Simulation summary

- monoclinic Cu(HSeO3)2·2H2O [P2_1/c, No. 14]: r2SCAN+rVV10 average on-site force constant of Cu 217 N/m, average on-site force constant of H 247 N/m, average on-site force constant of Se 538 N/m, average on-site force constant of O 353 N/m
- cubic W [Im-3m, No. 229]: r2SCAN average on-site force constant of W 302 N/m
- BaSi2 [P4332]: r2SCAN average on-site force constant of Ba 65 N/m, average on-site force constant of Si 110 N/m
- rock-salt InAs: r2SCAN average on-site force constant of In 63 N/m, average on-site force constant of As 60 N/m
- monoclinic PrLiO2 [P2_1/c, No. 14]: r2SCAN average on-site force constant of Li 78 N/m, average on-site force constant of Pr 230 N/m, average on-site force constant of O 134 N/m
- triclinic FeCuP2O7 [P1, No. 1]: r2SCAN+U average on-site force constant of Cu 117 N/m, average on-site force constant of Fe 192 N/m, average on-site force constant of P 948 N/m, average on-site force constant of O 346 N/m